First-principles data

r2SCAN run on P substituting for Al at the Σ9 (221)[1-10] symmetric tilt grain boundary in CsCl-type RuAl, substituting for Al 2.6 Å from the boundary plane, one solute atom per 0.80 nm² (remark: not checked against measurements) finished: solute binding energy relative to a substitutional site in bulk RuAl, negative if bound = -0.37 eV